Calculated properties

Calculations on an In atom (neighbours O at 2.08, 2.09, 2.17, 2.18 and 2.23 Å; nearest metal Ga at 2.96 Å; 4.73 Å from the defect) at an O vacancy with one H 3.2 Å away (charge 0; as H on metal; the missing O was bonded to 3 In and 1 Ga; the metals nearest to the vacant site are In at 1.9 Å, Zn at 2.1 Å, In at 2.3 Å, Ga at 3.0 Å and Ga at 3.5 Å) in reduced-density amorphous InGaZnO4 (ρ = 5.53 g cm⁻³) with LAK on r2SCAN geometries (remark: a learned potential made the glass; this form is never the stable one in HSE06) yield a s-like net spin within the atom's PAW radius of 0.004 electrons, an atomic p spin population (PAW sphere) of 0.001 electrons and a spin-up minus spin-down d occupation in the atom's PAW sphere of 0.000 electrons.

Calculations on a Ga atom (neighbours O at 1.86, 1.89 and 1.92 Å; nearest metal Ga at 2.82 Å; 3.09 Å from the defect) with the most spin in its sphere at an O vacancy holding one H (charge 0; as H on metal; the missing O was bonded to 3 Ga; nearest metals Ga at 1.8 Å, Ga at 2.3 Å, Ga at 2.8 Å, Ga at 3.1 Å and Ga at 3.6 Å) in Ga2O3 in the amorphous phase with r2SCAN (remark: a learned potential made the glass; this form is never the stable one in HSE06) yield a s-like net spin within the atom's PAW radius of 0.188 electrons, an atomic p spin population (PAW sphere) of 0.115 electrons and a spin-up minus spin-down d occupation in the atom's PAW sphere of 0.005 electrons.

With HSE06 on r2SCAN geometries, we obtain for a Ga atom (neighbours O at 1.86, 1.87, 1.87 and 1.88 Å; nearest metal Zn at 2.83 Å; 4.24 Å from the defect) at an O vacancy holding one H (charge 0; as H on metal; the missing O was bonded to 2 Ga and 1 Zn; nearest metals Zn at 1.7 Å, Ga at 1.8 Å, Ga at 2.2 Å, Zn at 3.8 Å and Zn at 3.8 Å) in amorphous Ga-Zn-O with Ga:Zn = 2:1 (remark: a learned potential made the glass; the structure isn't a minimum in HSE06; it may ionize in a larger cell; this form is never the stable one in HSE06) a s-like net spin within the atom's PAW radius of 0.006 electrons, an atomic p spin population (PAW sphere) of 0.004 electrons and a spin-up minus spin-down d occupation in the atom's PAW sphere of 0.001 electrons.

Calculations on an O atom (neighbours Ga at 1.85 Å (which has 3 O), Ga at 1.92 Å (5 O), In at 2.30 Å (5 O); 2.5 Å from the defect) at an O vacancy with one H 2.3 Å away (charge 0; as H on metal; the missing O was bonded to 2 In and 1 Ga; the metals nearest to the vacant site are Ga at 1.7 Å, In at 1.8 Å, In at 2.5 Å, Ga at 2.9 Å and Zn at 3.1 Å) in a-In–Ga–Zn–O with cation ratio In:Ga:Zn = 2:3:1 with HSE06 on r2SCAN geometries (remark: a learned potential made the glass; this form is never the stable one in HSE06) yield a s-like net spin within the atom's PAW radius of 0.004 electrons and an atomic p spin population (PAW sphere) of 0.030 electrons.

With HSE06 on r2SCAN geometries, we obtain for a Zn atom (neighbours O at 1.87 and 1.88 Å; nearest metal Zn at 2.59 Å; 2.51 Å from the defect) at an O vacancy holding one H (charge 0; as H on metal; the missing O was bonded to 1 Ga and 3 Zn; nearest metals Ga at 2.0 Å, Zn at 2.0 Å, Zn at 2.5 Å, Zn at 2.5 Å and Zn at 2.8 Å) in amorphous Ga-Zn oxide (Ga:Zn = 1:2) (remark: a learned potential made the glass; this form is never the stable one in HSE06) a s-like net spin within the atom's PAW radius of 0.072 electrons, an atomic p spin population (PAW sphere) of 0.062 electrons and a spin-up minus spin-down d occupation in the atom's PAW sphere of 0.015 electrons.

With LAK on r2SCAN geometries, we obtain for a Ga atom (neighbours O at 1.84, 1.85, 1.88 and 1.90 Å; nearest metal Ga at 3.08 Å; 4.25 Å from the defect) at an O vacancy holding one H (charge 0; as H on metal; the missing O was bonded to 2 Ga and 2 Zn; nearest metals Zn at 1.8 Å, Ga at 1.9 Å, Ga at 2.0 Å, Zn at 2.2 Å and Ga at 3.3 Å) in amorphous Ga-Zn-O with Ga:Zn = 5:1 (remark: a learned potential made the glass; it may ionize in a larger cell; this form is never the stable one in HSE06) a s-like net spin within the atom's PAW radius of 0.005 electrons, an atomic p spin population (PAW sphere) of 0.003 electrons and a spin-up minus spin-down d occupation in the atom's PAW sphere of 0.001 electrons.

Calculations on an O atom (neighbours In at 2.09 Å (which has 4 O), In at 2.10 Å (5 O), In at 2.14 Å (6 O); 2.94 Å from the defect) at an O vacancy with one H 3.3 Å away (charge 0; as H on metal; the missing O was bonded to 1 Ga and 3 Zn; the metals nearest to the vacant site are Ga at 1.7 Å, In at 1.9 Å, Zn at 2.2 Å, Ga at 3.3 Å and In at 3.8 Å) in a-In–Ga–Zn–O with cation ratio In:Ga:Zn = 3:2:1 with LAK on r2SCAN geometries (remark: a learned potential made the glass; this form is never the stable one in HSE06) yield a s-like net spin within the atom's PAW radius of 0.008 electrons and an atomic p spin population (PAW sphere) of 0.068 electrons.